When the bond-breaking step CH<sub>3</sub>CH<sub>2</sub>OH* → CH<sub>3</sub>CH<sub>2</sub>O* + H* on fluorine-precovered molybdenum (110), 10.7 F nm⁻² (1.12 nm² cell) is calculated with harmonic transition-state theory on rev-vdW-DF2 (remark: this method missed its lab check on clean surfaces' barriers; the layer has a lower arrangement that the search missed; the barrier may be too high, as the path starts above the reactants' lowest state), the 200 °C forward rate constant, log10(k/s⁻¹) is 6.5, the 300 °C forward rate constant, log10(k/s⁻¹) is 7.7, the 400 °C forward rate constant, log10(k/s⁻¹) is 8.6 and the log10 k<sub>b</sub> (s⁻¹ per site, unit coverages) at 300 °C is -2.3.
When the gas-phase dissociative electron attachment e⁻ + Si(SH)3 → Si(SH)2⁻ + SH is calculated with PBE0-D3(BJ)//ωB97X-D3(BJ) (remark: not checked against measurements), the thermochemical threshold at 0 K is 1.29 eV.
When atomic F adsorbed on bare NiSi(010), in the setting Pnma, whose b is the shortest axis (coverage 0.89 per nm²) is calculated with RPBE (remark: the thin slab distorts; the surface is metastable, as it has a lower form), the d<sub>min</sub>(F_ads-Si_surf) is 1.64 Å.
We ran LC-ωPBE-D3(BJ)/SMD//B3LYP-D4 with no outer waters and a literature proton hydration energy on the aqueous equilibrium [CoCl3(H2O)3]⁻ ⇌ [CoCl3(OH)]²⁻ + 2 H2O + H⁺ (remark: the same calculation in ωB97M-V/SMD missed its lab check; the method's mean absolute error on like measurements is 4.1 log units) and found that its pKa (25 °C) is 6.3.
When a Zn substitutional on C (ZnC) in 4H-SiC (4H polytype, hexagonal (h) C site, charge +1, 3 unpaired electrons, no free-carrier scattering, 1e20 defects/cm³, averaged over directions) is calculated with r2SCAN + T-matrix and Boltzmann transport (remark: this method missed its lab check on dopants that give free carriers; the defect's scattering is probably a little low; leaves out scattering by the defect's spin or reorientation), the κ<sub>L</sub> (300 K, boundary MFP 20 nm) is 24.2 W m⁻¹ K⁻¹, the κ<sub>L</sub> (300 K, boundary MFP 100 nm) is 50.3 W m⁻¹ K⁻¹ and the κ<sub>L</sub> (300 K, boundary MFP 1000 nm) is 83.9 W m⁻¹ K⁻¹.
When InMe3 adsorbed on amorphous SiO2 with 4.1 OH per nm² (coverage 0.69 per nm², intact) is calculated with CCSD(T)-corrected RPA+rSE//r2SCAN+rVV10 (remark: not checked against measurements; the cluster correction is less sure than usual; one small patch, and a learned potential made the glass; the surface is metastable, as it has a lower form), the adsorption energy (negative if bound) is -0.70 eV.
When a C atom (bonded to 3 H, and to Ru of the surface) of intact adsorbed AlMe3 on Ru(0001)-(2×2) with 0.25 ML of O in hcp sites (coverage 0.99 per nm²) is calculated with r2SCAN ΔSCF on r2SCAN+rVV10 geometries (remark: not checked against measurements; partly dissociated, with a bond stretched by over 18%; at best metastable, as a reacted form is lower), the shift in C 1s binding energy from that of C bonded to 3 H and Al in gaseous trimethylaluminum (TMA), after adding the surface's pre-adsorption work function is -0.53 eV, the initial-state part of the C 1s shift (relative to C bonded to 3 H and Al in gaseous AlMe3, after adding the adsorbate-free surface's work function) is 2.52 eV and the final-state (screening) part of the C 1s shift (relative to C bonded to 3 H and Al in gaseous AlMe3, after adding the adsorbate-free surface's work function) is -3.05 eV.
We ran ωB97M-V//r2SCAN+rVV10 on the reaction Ru(tmm)(CO)3 → RuC7H6O3(NH2)* (in which the surface's Si-N bond parts, with what it took from the surface in brackets; Ru(tmm)(CO)3 = tricarbonyl(trimethylenemethane)ruthenium) on amorphous Si<sub>3</sub>N<sub>4</sub> with surface densities of 4.3 NH<sub>2</sub> and 4.3 NH per nm² (1.16 nm² cell) (remark: not checked against measurements; its edge-sharing tetrahedra may be unusually reactive; one patch of a glass that a learned potential made; the slab has a lower form) and found that its reaction energy to the adsorbed products, relative to the separated reactants is -0.58 eV.
When a short-circuited Cr(110)/wurtzite GaN(0001)/Cr(110) capacitor (8 cation planes thick, bcc Cr strained to fit the film, single domain) is calculated with spin-polarized r2SCAN+rVV10 on geometries relaxed without spin (remark: the same calculation in HSE06 missed its lab check; an interface reacted; sensitive to spin; carriers spilled into the film in r2SCAN+rVV10, so barriers and fields reflect a pinned band edge, not the interface; in GaN, electron barriers came out too high and hole barriers too low), the E<sub>C</sub> − E<sub>F</sub> at the interface that the polarisation points away from is -0.15 eV, the n-type Schottky barrier with polarisation pointing towards the interface is 1.57 eV, the Schottky barrier for holes Φ<sub>Bp</sub> (P away from the contact) is 2.44 eV and the p-type SBH (polarization into the interface) is 0.72 eV.
When H2 adsorbed on Cu2O(100) with 5.6 bridging OH per nm² (a model of copper's native oxide), carrying the product of Mo(CO)6 → Mo(CO)5* + CO (1.43 nm² cell, gas at 10 Pa) is calculated with transition-state theory on HSE06-D3(BJ)//r2SCAN+rVV10 (remark: not checked against measurements), the log10(θ) at adsorption-desorption equilibrium for the intact molecule, 250 °C, reactions ignored is -6.7.
We ran transition-state theory on r2SCAN+rVV10 on the reaction P-O + HF → P-F + H-O of one molecule with one P-O bond in B- and P-doped silica glass with B:P:Si = 3:2:14 (simulated as Si<sub>28</sub>B<sub>6</sub>P<sub>4</sub>O<sub>75</sub>) (at one 1.56 Å bond picked as typical, with the attacked P bonded to 4 O, and the leaving O to 1 P and 1 Si at an angle of 151° to the bond) (remark: not checked against measurements; the glass is a bond-switching model; other bonds change too; may be several orders of magnitude too high; the highest of 3 saddles; the H passes by way of another atom; a higher saddle may lie on the way; no tunnelling or back reaction) and found that its common logarithm of the rate constant in s⁻¹ at T = 25 °C, given a molecule neighboring the bond is -11.4 and its log10(r/s⁻¹) for the per-bond rate r at 25 °C and an equilibrium gas pressure of 1 bar is -11.4.
When the etch step (*Si)GeBr3 → *SiBr + GeBr2(g) (GeBr2 leaving) on (111) surface of silicon with one H atop every top-layer Si atom (1.15 nm² cell) is calculated with RPBE//r2SCAN+rVV10 (remark: r2SCAN+rVV10 missed its lab check on barriers), the ΔE‡ is 0.91 eV and the E<sub>a</sub>,rev (from the adsorbed products) is 0.99 eV.